Q: What does r2SCAN+D3(BJ) give for a sheet of NiO2 in R-3m (3 layers)?
A: The CBM depth below vacuum is 7.1 eV.

Q: What does HSE06 give for a neutral Ga interstitial in Ba2GaSi3 in Fmmm (24-atom cell, from the pure elements) (remark: doubtful: it includes the strain energy of another functional's geometry)?
A: The E_form is 3.8 eV.

Task: estimate the HISS result for Fe2O3 (iron sesquioxide) in R-3c.
Answer: largest on-site spin moment 0.945 μ_B
As measured, it has an ordered moment of 5 μB (α, corundum, for Fe).

Q: What does vdW-DF-cx give for the Ta_Ti defect in MgTiPd in P4/nmm (1 out of 8)?
A: The density of states within about 0.4 eV of the Fermi energy is 0.573 states/eV per atom.

Q: What does PBEsol give for the (001) face of IrNiO4 in P2/c (10.0 Å thick)?
A: The theoretical energy gap is 0.0 eV.

Task: estimate the r²SCAN result for the neutral V_Pt defect (next to 2 Ni, 8 Pt and 2 Zn) in Pt6NiZn2 in Fmmm (27-atom cell, chemical potentials of the pure elements) (remark: doubtful: the cells may be in different spin or electronic states, so their differences needn't come from the stated change).
Answer: E_form 1.1 eV

Task: estimate the GW (G0W0 from HSE06) result for Mg2C (magnesium methanide) in Fm-3m.
Answer: theoretical maximum gap around the Fermi energy 1.260 eV and theoretical energy gap between occupied and unoccupied states 1.260 eV

Q: What does PBEsol give for Co4PtNi2 in R3m?
A: The volume is 11 Å3/atom.

Task: estimate the OFR2 result for the neutral V_Ba defect (site 1 of 2) in Ba3Sc2NbO9 in P-3m1 (30-atom cell, chemical potentials of the pure elements) (remark: doubtful: it includes the strain energy of another functional's geometry).
Answer: E_form 9.4 eV

Q: What does r²SCAN give for the In_Ga defect in TiRhPdGa in I-4m2 (1 out of 8)?
A: The lattice constant a is 4.002 angstrom, the c-axis length is 7.271 angstrom, the mean distance between the dopant and its 12 nearest neighbours is 2.798 angstrom and the relative change in volume per atom is 1.276 %.

Q: What does HSE06 give for the B_C defect (site 4 of 4) in Hf3Ta4C7 in R-3m (dopant: B, 4.76%)?
A: The density of states within about 0.4 eV of the Fermi energy is 0.196 states/eV per atom.

Q: What does HSE06 give for Fe3B4 in Immm?
A: The density of states within about 0.2 eV of the Fermi energy is 0.178 states/eV per atom, the near-E_F spin polarization is 17.22 % and the largest on-site spin moment is 2.089 μ_B.